{"compound": "FePd", "space_group": "R-3m", "system": "(11-20) surface, 6.8 Å film", "method": "DFT-PBEsol", "work function [eV]": 4.20}
{"compound": "TiVO4", "space_group": "Cmmm", "method": "DFT (LDA)", "N(E) within ~0.2 eV of E_F [states/eV per atom]": 0.480, "spin polarisation of the electronic states near the Fermi level [%]": 91.78, "maximum atom-resolved spin moment [μ_B]": 0.860}
{"compound": "K3TaNb2O9", "space_group": "#38", "method": "DFT-HSE06", "computed widest band gap in the vicinity of the Fermi level [eV]": 3.386, "computed highest occupied to lowest unoccupied eigenvalue gap [eV]": 3.386}
{"compound": "ordered Sc0.25In0.25Al0.5N", "space_group": "#156", "system": "V_Al× (site 2 of 2), pure-element reservoirs, 32-atom supercell", "method": "DFT-r2SCAN", "formation energy E_f [eV]": 8.61}
{"compound": "NiCoAl", "space_group": "F-43m", "system": "(110) surface, 3.9 Å film", "method": "MACE-MPA-0 (machine-learned potential)", "E_surf [J/m²]": 1.41}
{"compound": "TaNbO5", "space_group": "#71", "system": "V_Ta×, pure-element reservoirs, 42-atom supercell", "method": "SevenNet-l3i5 (machine-learned potential)", "formation energy E_f [eV]": 16.65}
{"compound": "Na6S5O", "space_group": "#157", "system": "V_S× (site 2 of 3), pure-element reservoirs, 36-atom supercell", "method": "DFT-PBE", "remark": "doubtful: it includes the strain energy of another functional's geometry", "formation energy E_f [eV]": 0.27}
{"compound": "TaZrS4", "space_group": "#10", "system": "2D sheet, layer count 2", "method": "PBE+D3(BJ)", "cleaving energy [J/m²]": 0.54}